{"compound": "reaction Ir(CH2CHCHCH2)(Cp)* → Ir(CH2CHCHCH2)* + (Cp)* on Ir(211)", "method": "rev-vdW-DF2", "remark": "the saddle has no imaginary mode on a rigid slab; the barrier may be far too high, as the path may not begin at the reactant's lowest pose; DFT didn't follow the whole path", "length of the breaking Ir-C bond in the transition state [Å]": 2.11, "net charge on the adsorbate at the saddle point (Bader partitioning) [e]": -0.17, "change in forward activation energy on including zero-point energy [eV]": -0.06}
{"compound": "surface reaction PO(ads) → O(ads) + P(ads) on Si-terminated CoSi2(111)", "method": "RPBE//rev-vdW-DF2", "remark": "not checked against measurements", "ΔE of reaction with adsorbates at infinite separation [eV]": 0.45}
{"compound": "a-HfO2 functionalized with OH at 6.7 groups/nm²", "system": "surface O atom (bonded to 3 Hf; 3.9 Å below the adsorbate-free surface's top heavy atom) beside intact adsorbed AlMe3, adsorbed at a surface density of 0.84 × 10¹⁴ per cm²", "method": "HSE06 ΔSCF on r²SCAN+rVV10 geometries", "remark": "its lab check passed, but had no case like this; one small patch, and a learned potential made the glass; a bond of the surface opens", "E_B(O 1s) (adsorbate-free surface E_vac = 0, calibrated to one experimental line) [eV]": 534.28, "O 1s core-level shift with respect to the substrate line [eV]": -0.07}
{"compound": "the gas-phase dissociative ionization e⁻ + SnCl4(SMe2) → SnCl4 + Me2S⁺ + 2 e⁻", "method": "ωB97M-V//ωB97X-D3(BJ)", "remark": "not checked against measurements", "thermodynamic energy threshold E_thr at 0 K [eV]": 9.05}
{"compound": "L12 Rh3Zr", "space_group": "Pm-3m, No. 221", "system": "crystal structure from r2SCAN", "method": "PBEsol + Boltzmann transport with a constant mean free path", "remark": "not checked against measurements", "transverse orbital magnetoresistance Δρ/ρ at Bλ = 100 T nm (averaged over three axes) [%]": 0.51, "transverse orbital magnetoresistance Δρ/ρ at Bλ = 1000 T nm (averaged over three axes) [%]": 19, "orbital Δρ/ρ (B ∥ I, three-axis average, Bℓ = 100 T nm) [%]": 0.19, "orbital Δρ/ρ (B ∥ I, three-axis average, Bℓ = 1000 T nm) [%]": 3.7}
{"compound": "β-silicon nitride", "system": "substitutional arsenic impurity at the silicon site (AsSi), direction-averaged, defect charge +1, carrier-phonon scattering not included", "method": "PBEsol (partly with r²SCAN force constants) + T-matrix and Boltzmann transport", "remark": "the same calculation in r2SCAN missed its lab check on dopants that give free carriers; the defect's scattering is probably a little low; this method makes the pure crystal's conductivity far too high; a defect's relative effect may be much too large", "defect concentration for a 10% reduction in lattice thermal conductivity at room temperature [per cm³]": 1.1e+19, "defect concentration for a 50% reduction in lattice thermal conductivity at room temperature [per cm³]": 1.6e+20}
{"compound": "OH-terminated α-cristobalite SiO2(101) bearing 4.9 single Si–OH groups per square nanometer", "system": "In atom (bonded to 3 C, and to O of the surface) of intact adsorbed InEt3, adsorbed at a surface density of 0.61 × 10¹⁴ per cm²", "method": "PBEsol ΔSCF on r²SCAN+rVV10 geometries", "remark": "its lab check passed, but had no case like this; its calibration, in a metal, may not carry over", "E_B(In 3d5/2) (adsorbate-free surface E_vac = 0, calibrated to one experimental line) [eV]": 449.06}
{"compound": "underdense amorphous InGaZnO4 of density 4.75 g/cm³", "system": "Zn atom (bonded to 4 O at 1.93 to 2.04 Å), pristine structure from quench run 4", "method": "DFT (r2SCAN)", "remark": "such values missed their lab check; a learned potential made the glass", "C_Q(⁶⁷Zn) [MHz]": 46.3, "η_Q": 0.20}
{"compound": "the gas-phase dissociative electron attachment e⁻ + TiF4(C2H4) → TiF3(C2H4)⁻ + F", "method": "ωB97M-V//ωB97X-D3(BJ)", "remark": "not checked against measurements", "thermodynamic energy threshold E_thr at 0 K [eV]": 3.29}
{"compound": "(21-32) twin boundary in hexagonal close-packed titanium", "method": "DFT (r2SCAN)", "remark": "this method missed its lab check", "γ_GB [J m⁻²]": 0.784, "V_xs/A [Å]": 0.04}
{"compound": "SiH4 on clean α-Al2O3(0001)", "system": "undissociated, 0.73 molecules/nm²", "method": "ωB97M-V//r²SCAN+rVV10", "remark": "not checked against measurements; at best metastable, as a reacted form is lower in r2SCAN+rVV10", "adsorption energy, negative when adsorption is favourable [eV]": -0.53}
{"compound": "the aqueous equilibrium [Ni(HO2)(H2O)5]⁺ ⇌ [Ni(HO2)(OH)(H2O)4] + H⁺", "system": "ligand, in any protonation state: peroxide", "method": "ωB97M-V/SMD//B3LYP-D4 with 12 explicit outer waters", "remark": "this method missed its lab check; the method's mean absolute error on like measurements is 1.6 log units", "pK_a at 25 °C": 8.5, "Δ_rG⦵(25 °C) [kJ/mol]": 48.4}